Calculated properties

HSE06 gives RuZrPb2O6 [P4mm, no. 99] a largest spin moment on one atom of 1.446 μB. PET-OMAD-S (machine-learned potential) gives ZrBe5 [P6/mmm, no. 191] an elastic constant C44 of 145.6 GPa, a Poisson's ratio (Hill average) of 0.165, a longitudinal speed of sound in a polycrystal of 8.136 km/s, a transverse speed of sound in a polycrystal of 5.156 km/s and an elastic Debye temperature of 777.4 K. PBE+D3(BJ) predicts that Si2CGe [Pmn21, no. 31] (+3.6% shear strain between [001] and [010]) has a density of states within about 0.2 eV of the Fermi level of 0.133 states/eV per atom. SevenNet-0 (machine-learned potential) predicts that MgCoO2 [P3m1] has a bulk modulus of 118 GPa. PBEsol predicts that CoFe4 [R-3m, no. 166] (-1.2% biaxial strain in the (0001) plane) (remark: doubtful) has a volume of 9.7 Å³ per atom. PET-OMat-S (machine-learned potential) gives Pt10HgPbSi2 [Pmmm] a bulk modulus of 180 GPa. r2SCAN gives Si2GeSn [Pmm2, no. 25] (+2% biaxial strain in the (001) plane) an energy relative to the unstrained cell of 7.757 meV/atom and a mean in-plane stress, positive in tension of 2.499 GPa. PBEsol gives In2CuSe3Br [P1, no. 1] (+2% uniaxial strain along [100]) a mean electron effective mass of 0.16 electron masses. LDA gives Ti2ZrHfO8 [P2, no. 3] (remark: doubtful: it includes the strain energy of another functional's geometry) a formation energy of -3.63 eV per atom. HSE06 predicts that a free-standing 2D crystal of HgBr2 (mercuric bromide) has a calculated band gap of 3.33 eV. LDA predicts that ScLaLuAlO6 [R3] (on the lattice of ScLaBiAlO6) (remark: doubtful) has a mean electron effective mass of 1.38 electron masses. PBE gives SrMnIn2 [I4/mmm] (remark: not the ground state) a net magnetic moment of 0.95 μB per atom. PBEsol gives CuY2O4 [I4/mmm, no. 139] a formation energy of -2.81 eV per atom. PBEsol gives TiHf2N3 [Immm, no. 71] a lattice constant a of 3.125 Å, a lattice constant b of 4.412 Å, a lattice constant c of 9.353 Å, a density of 11.51 g/cm³, a mean distance to the nearest neighbour of 2.193 Å and a shortest distance from Ti to its first shell of neighbours of 2.194 Å. PBE0 gives NbOCl3 (niobium oxytrichloride) [P42/mnm, no. 136] a calculated band gap of 4.39 eV. PET-OMat-S (machine-learned potential) gives Ta2TiZrSi4 [Pmm2, no. 25] (remark: without LO-TO splitting) a highest zone-center phonon frequency of 387 cm⁻¹.